Computed values

HfZrPtSe6 (space group No. 156), neutral Pt(Hf) defect, simulation box of 36 atoms
functional: rVV10
density of states within about 0.4 eV of the Fermi energy: 0.192 states/eV per atom

Sc3Te4 (space group No. 65), Cl(Te) defect (5-fold site), 1 out of 16
functional: r²SCAN
density of states within about 0.4 eV of the Fermi energy: 0.450 states/eV per atom

Y2IrNiAl (space group Imm2), neutral Y vacancy, 30-atom cell
functional: BEEF-vdW
density of states within about 0.4 eV of the Fermi energy: 0.697 states/eV per atom

CoNiIn12 (space group I4/mmm)
functional: r²SCAN
density of states within about 0.4 eV of the Fermi energy: 0.527 states/eV per atom
mixing enthalpy with respect to P4/mmm NiIn6 and P4/mmm CoIn6: -0.201 meV atom⁻¹